First-principles data

Si-centred dangling bond with mixed Si₂O back-bonding near SiO2 on Si-strained Si0.75Ge0.25(001), 0.7 Å into the Si0.75Ge0.25 from interface 2, total charge +1, reaction: Si-F → bare Si + F in a nearby bond / HSE06 + transition-state theory with a kT/h prefactor (remark: one path at one site in one model; more than one step, with one saddle converged; not checked against measurements) / log10(reverse rate / 1 s⁻¹) at 125 °C -3.3 / log10(reverse rate / 1 s⁻¹) at 400 °C 3.6
undercoordinated C atom with three Si neighbours near the interface of 4H-SiC/SiO2 on the polar faces of the 4H-SiC, 0.8 Å into the 4H-SiC from interface 2, the C face, (000-1), of 4H-SiC against SiO2, total charge +1, reaction: C-F → bare C + F in a nearby bond / HISS + transition-state theory with a kT/h prefactor (remark: one path at one site in one model; a doubtful saddle; an unconfirmed saddle; not checked against measurements) / log10(reverse rate / 1 s⁻¹) at 125 °C 1.9 / log10(reverse rate / 1 s⁻¹) at 400 °C 6.6